Calculated properties

Task: estimate the DFT (r2SCAN) result for Al2Co2FeIr2Ti (No. 115).
Answer: states at Fermi level with spin-orbit coupling 0.20 per eV per atom and cohesive energy with spin-orbit coupling 5.53 eV/atom

Q: What does DFT (r2SCAN) give for Cu2MgO4 (No. 227)?
A: The mean Bader charge (Cu) is 1.46 e, the mean Bader charge (Mg) is 1.75 e and the mean Bader charge (O) is -1.17 e.